amorphous InGaZnO4 of low density (5.53 g/cm³), In atom (neighbours O at 2.13, 2.16, 2.18, 2.20, 2.24 and 2.42 Å; nearest metal Zn at 3.27 Å; 3.95 Å from the defect) at an O vacancy holding one H (charge 0; as H on metal; the missing O was bonded to 2 In and 1 Ga; nearest metals Ga at 1.7 Å, In at 2.6 Å, Ga at 2.9 Å, Zn at 3.2 Å and Ga at 3.5 Å) | r2SCAN (remark: not checked against measurements; a learned potential made the glass; it may ionize in a larger cell; this method's Ga and In couplings were 30 to 70% too small in two measured radicals; the isotropic part lacks core polarization; this form is never the stable one in HSE06) | ¹¹⁵In Fermi contact hyperfine coupling: 164 MHz | A_min(¹¹⁵In) (hyperfine principal value of smallest magnitude): 162 MHz | second-strongest principal hyperfine coupling to the indium-115 nucleus: 162 MHz | principal value of A(¹¹⁵In) with the largest magnitude: 168 MHz